First-principles data

chalcopyrite CuGaS2 in I-42d, spin-paired calculation by r²SCAN => crystal density 4.41 g/cc, cohesive energy 3.87 eV/atom; vs observed: CuGaS2 (gallite, I-42d): density = 4.36 g/cm³
KGdPdO3 in C2/m by r²SCAN => largest local moment 6.86 μB, Js 0.00 T, min(E_non-FM) − EFM -2 meV per magnetic atom
CaZrN2 in R-3m by HSE => calculated smallest direct band-gap energy Eg,dir 2.13 eV, calculated band gap including spin-orbit coupling 1.38 eV
CoTh5Se4 in I4/m by r²SCAN => V/N 26.2 Å³ per atom
ZnBe3Te4 in P-43m by r²SCAN => V/N 24.1 Å³ per atom
Pt3Sb2 in Ibam, (0 0 1) facet, slab: large by r²SCAN => meta-GGA (r2SCAN) adsorption energy for *O 1.12 eV
tetragonal Ru2Ge3 by HSE => calculated smallest direct band-gap energy Eg,dir 0.78 eV; vs observed: band gap = 0.34 eV (tetragonal (high-temperature), high-temperature phase, from resistivity, resistivity vs temperature)
Si4TeS3 in Pmn2_1 by HSE => calculated smallest direct band-gap energy Eg,dir 0.76 eV, calculated band gap including spin-orbit coupling 0.51 eV
AgMgGaTe3 in Cc by a fit to the RPA's screening (on r2SCAN's bands) => screening parameter μ 1.13 Å⁻¹
TiWRe2 in Fm-3m by r²SCAN => magnetization M 0.00 μ_B/atom
SrB2S4 in R-3 by r2SCAN+rVV10 => rigidity modulus 11 GPa, tensile modulus 29 GPa
SnTe3 in P4/mmm by r2SCAN+rVV10 => magnetization M 0.00 μ_B/atom
Hf3AuN in Pm-3m by r2SCAN+rVV10 => V/N 16.7 Å³ per atom
ZrCoGa in P-62m, (11-21) facet by r²SCAN (remark: on the CoGa side of (11−21), with the saddle 0.55 eV below the gas) => DFT-r2SCAN reaction barrier for H2O dissociation starting from the free molecule and clean surface 0.00 eV
ZnGeSbAs in Cc by the study of doping limits (r2SCAN+rVV10, against HSE06's band edges) => n-type doping limit below the CBM 0.27 eV, p-type pinning energy relative to the VBM -0.45 eV, minimum of the electron and hole doping limits -0.45 eV
K2Zn2Se3 in C2/c, neutral Se vacancy by r2SCAN+rVV10 => M_tot(with vacancy) − M_tot(pristine) 0.00 μB
Sc2Ni3P4 in Cmce, (131) surface, no spin by r²SCAN => workfunction 4.63 eV
BaAl2Si2 in I4/mmm, (1 0 5) facet by r²SCAN => workfunction 3.30 eV
YNi2In in Pmma by r²SCAN => rigidity modulus 47 GPa, tensile modulus 122 GPa
Sr2La8ZrSi5O26 in P1 by r²SCAN => crystal density 5.28 g/cc, energy relative to competing phases 46 meV/atom, cohesive energy 6.83 eV/atom
PbSn in F-43m, (2 1 1) facet by r2SCAN+rVV10 => surface energy γ 0.57 J m-2
GaAlN2 in Pna2_1, (1 0 0) facet by r2SCAN+rVV10 => semilocal ionization energy 6.21 eV, electron affinity (semilocal DFT) 2.62 eV
CaSnO3 in Pnma by HSE => calculated smallest direct band-gap energy Eg,dir 4.32 eV, crystal density 5.57 g/cc, energy relative to competing phases -9 meV/atom; vs observed: density = 5.572 g/cm³ (perovskite type, X-ray cell volume)
Ca6Pb5 in Immm by r2SCAN+rVV10 => formation energy per atom -0.63 eV/atom